DFT results

magnesium germanium nitride (space group I-42d); r2SCAN meta-GGA; dE_g/dP: 42.9 meV/GPa; calculated band-gap deformation potential dE_g/d ln V: -7.01 eV; calculated aV (lowest direct gap): -7.01 eV; bulk modulus of elasticity: 163 GPa
SrNiC2 (space group Amm2); r2SCAN meta-GGA; dE_g/dP: 1.8 meV/GPa; calculated band-gap deformation potential dE_g/d ln V: -0.19 eV; calculated aV (lowest direct gap): 0.63 eV; bulk modulus of elasticity: 103 GPa